{"formula": "the aqueous cleavage of the Ga-As bond of GaCl2(H2O)-AsH2 (a cluster model of GaAs) by HBr", "case": "3 further explicit waters, etchant at 1 mol/L, its parts already together, a path on which the metal first binds the new group", "xc": "ωB97M-V/SMD//B3LYP-D4", "remark": "this method missed its lab check; in ωB97M-V/SMD it lies below a neighboring minimum, so is no barrier from that side; includes the metal's uptake of water; the metal may hold too few waters", "TS3 free energy vs. free reactants (Ga-As bond rupture, 25 °C) [kJ/mol]": 3.9}
{"formula": "silicon nitride wet-etch step in which H2O cleaves the Si-N bond of the model cluster Si(NHSiH3)2(NH2)-NHSiH3 in aqueous solution", "case": "associative pathway in pure water, 3 extra explicit H2O", "xc": "PBE0-D3(BJ)/SMD//B3LYP-D4", "remark": "this method missed its lab check; in ωB97M-V/SMD it lies below a neighboring minimum, so is no barrier from that side", "TS3 free energy vs. free reactants (Si-N bond rupture, 25 °C) [kJ/mol]": 25.6}
{"formula": "aqueous-phase Si–N bond breaking by NH3 in silicon nitride modeled by the Si(NH2)2(OH)-NHSiH3 cluster", "case": "1 M etchant, 3 more waters treated explicitly, associative channel", "xc": "r²SCAN-D4/SMD//B3LYP-D4", "remark": "this method missed its lab check; in ωB97M-V/SMD it lies below a neighboring minimum, so is no barrier from that side", "ΔG(TS3, H transfer) vs. separated reactants at 25 °C [kJ/mol]": 70.5}
{"formula": "Si–N bond cleavage by HF together with H3O⁺ in the silicon nitride cluster model Si(NHSiH3)2(NH2)-NH2 in aqueous solution", "case": "3 extra explicit H2O, [preassociated etchant] = 1 M, associative mechanism", "xc": "ωB97M-V/C-PCM//B3LYP-D4", "remark": "this method missed its lab check; no saddle was found, so a constrained structure stands in for it", "TS3 free energy vs. free reactants (Si-N bond rupture, 25 °C) [kJ/mol]": -74.7}
{"formula": "aqueous cleavage of the Ga-O bond of Ga(OH)2(H2O)-OIn(OH)2(H2O) (a cluster model of an oxide of In, Ga, Zn or Sn, such as IGZO or ITO) by HF with H3O⁺", "case": "via initial addition of the incoming ligand to the metal, 1 M etchant as a preformed complex, 3 added explicit waters", "xc": "ωB97M-V/C-PCM//B3LYP-D4", "remark": "this method missed its lab check; in ωB97M-V/SMD it lies below a neighboring minimum, so is no barrier from that side; includes the metal's uptake of water; the metal may hold too few waters; forms with a further bridge, which can be much lower, were left out", "Gibbs energy ΔG at 25 °C of transition state 3 (gallium–oxygen bond cleavage accompanied by hydrogen transfer) referenced to infinitely separated reactants [kJ/mol]": -80.5}
{"formula": "the aqueous cleavage of the Si-O bond of SiF3-OGe(OH)3 (a cluster model of SiGe's oxide) by acid hydrolysis with H3O⁺", "case": "3 further explicit waters, etchant at 1 mol/L, associative path", "xc": "LC-ωPBE-D3(BJ)/SMD//B3LYP-D4", "remark": "this method missed its lab check; in ωB97M-V/SMD it lies below a neighboring minimum, so is no barrier from that side; probably too high, as the hydronium must stay beside the bond", "ΔG(TS3, H transfer) vs. separated reactants at 25 °C [kJ/mol]": 48.6}
{"formula": "F⁻-assisted hydrolysis of the Si–N bond in the silicon nitride cluster model Si(NH2)3-NHSiH3 in aqueous solution", "case": "1 M etchant, 3 more waters treated explicitly, associative channel", "xc": "LC-ωPBE-D3(BJ)/SMD//B3LYP-D4", "remark": "this method missed its lab check; in ωB97M-V/SMD it lies below a neighboring minimum, so is no barrier from that side", "ΔG(TS3, H transfer) vs. separated reactants at 25 °C [kJ/mol]": 44.9, "Gibbs free energy of the fourth transition state (Si-N bond cleavage) relative to the separated reactants at 25 °C [kJ/mol]": 45.8}
{"formula": "the aqueous cleavage of the Si-Si bond of SiF-Si across the dimer of a nine-atom cage cut from Si(100) and capped with H (a cluster model of silicon) by HF", "case": "3 further explicit waters, etchant at 1 mol/L, associative path", "xc": "PBE0-D3(BJ)/SMD//B3LYP-D4", "remark": "this method missed its lab check; in ωB97M-V/SMD it lies below a neighboring minimum, so is no barrier from that side", "ΔG(TS3, H transfer) vs. separated reactants at 25 °C [kJ/mol]": 58.9}
{"formula": "neutral hydrolysis of the Si–N bond in SiH(NH2)2-NHSiH3 (a cluster model of H-rich nitride or polysilazane) in aqueous solution", "case": "associative pathway in pure water, 3 extra explicit H2O", "xc": "DLPNO-CCSD(T)/CBS//B3LYP-D4 plus ωB97M-V/SMD solvation", "remark": "this method missed its lab check; in ωB97M-V/SMD it lies below a neighboring minimum, so is no barrier from that side", "ΔG(TS3, H transfer) vs. separated reactants at 25 °C [kJ/mol]": 27.0}
{"formula": "aqueous cleavage of the Zn-O bond of Zn(OH)(H2O)2-OIn(OH)2(H2O) (a cluster model of an oxide of In, Ga, Zn or Sn, such as IGZO or ITO) by oxalic acid", "case": "3 additional explicit waters, etchant concentration 1 mol/L, via initial coordination of the entering group to the metal", "xc": "LC-ωPBE-D3(BJ)/SMD//B3LYP-D4", "remark": "this method missed its lab check; no saddle was found, so a constrained structure stands in for it; includes the metal's uptake of water; the metal may hold too few waters; forms with a further bridge, which can be much lower, were left out", "TS3 free energy vs. free reactants (Zn-O bond rupture, 25 °C) [kJ/mol]": -57.6}
{"formula": "cleavage of the Y–O bond by H3PO4 in water for the Y(OH)F(H2O)-OY(OH)2(H2O) cluster model of Y2O3", "case": "3 additional explicit waters, etchant concentration 1 mol/L, via initial coordination of the entering group to the metal", "xc": "PBE0-D3(BJ)/SMD//B3LYP-D4", "remark": "this method missed its lab check; in ωB97M-V/SMD it lies below a neighboring minimum, so is no barrier from that side; includes the metal's uptake of water; the metal may hold too few waters; forms with a further bridge, which can be much lower, were left out", "ΔG(TS3, H transfer) vs. separated reactants at 25 °C [kJ/mol]": -130.8}
{"formula": "the aqueous cleavage of the Si-N bond of Si(NH2)2(OH)-NHSiH3 (a cluster model of silicon nitride) by NH2O⁻", "case": "3 further explicit waters, etchant at 1 mol/L, associative path", "xc": "r²SCAN-D4/SMD//B3LYP-D4", "remark": "this method missed its lab check; in ωB97M-V/SMD it lies below a neighboring minimum, so is no barrier from that side", "TS3 free energy vs. free reactants (Si-N bond rupture, 25 °C) [kJ/mol]": 44.0}
{"formula": "cleavage of the Si–Ge bond by HF in water for the Si(GeH3)F2-GeH3 cluster model of SiGe", "case": "1 M etchant, 3 more waters treated explicitly, associative channel", "xc": "ωB97M-V/C-PCM//B3LYP-D4", "remark": "this method missed its lab check; in ωB97M-V/SMD it lies below a neighboring minimum, so is no barrier from that side", "ΔG(TS3, 2 H transfers) vs. separated reactants at 25 °C [kJ/mol]": 61.6}
{"formula": "aqueous reaction SiH(OH)2-NHSiH3 + HF2⁻ (Si–N scission, SiN_x cluster model)", "case": "1 M etchant, 3 more waters treated explicitly, associative channel", "xc": "PBE0-D3(BJ)/SMD//B3LYP-D4", "remark": "this method missed its lab check; in ωB97M-V/SMD it lies below a neighboring minimum, so is no barrier from that side", "TS3 free energy vs. free reactants (Si-N bond rupture, 25 °C) [kJ/mol]": -8.2}
{"formula": "aqueous cleavage of the Ti-N bond of Ti(OH)3-NHTi(OH)3 (a cluster model of the oxidised surface of a nitride of Ti) by two HF", "case": "via initial addition of the incoming ligand to the metal, 1 M etchant as a preformed complex, 3 added explicit waters", "xc": "r²SCAN-D4/SMD//B3LYP-D4", "remark": "this method missed its lab check; no saddle was found, so a constrained structure stands in for it; includes the metal's uptake of water; the metal may hold too few waters; forms with a further bridge, which can be much lower, were left out", "TS3 free energy vs. free reactants (Ti-N bond rupture, 25 °C) [kJ/mol]": -62.9}
{"formula": "the aqueous cleavage of the Si-Ge bond of SiH(GeH3)F-GeH3 (a cluster model of SiGe) by F⁻", "case": "3 further explicit waters, etchant at 1 mol/L, associative path", "xc": "ωB97M-V/C-PCM//B3LYP-D4", "remark": "this method missed its lab check; no saddle was found, so a constrained structure stands in for it", "free energy of the Si–O bond-forming transition state TS3 relative to the isolated reactants at 25 °C [kJ/mol]": 29.4}